According to r2SCAN meta-GGA, an O vacancy (charge +2) in amorphous InGaZnO4 of low density (5.24 g/cm³) (remark: not checked against measurements; a learned potential made the glass; without the cell's charged background, about 0.2 eV higher per unit of positive charge; with the core hole its sign may differ; some sites aren't minima in HSE06; most sites include a lasting rearrangement of the glass) has an initial-state O 1s binding-energy shift (averaged over the O within 4 Å of the defect, relative to the same atoms without it, mean over 32 sites) of 0.20 eV, an initial-state O 1s binding-energy shift (averaged over the O within 4 Å of the defect, relative to the same atoms without it, lowest of 32 sites) of -0.33 eV and an initial-state O 1s binding-energy shift (averaged over the O within 4 Å of the defect, relative to the same atoms without it, highest of 32 sites) of 0.58 eV.